Computed values

* CsSc₇Ir₄Pt₄Al₃Te₂ in Pmmm: r²SCAN net magnetic moment 0.00 μB/atom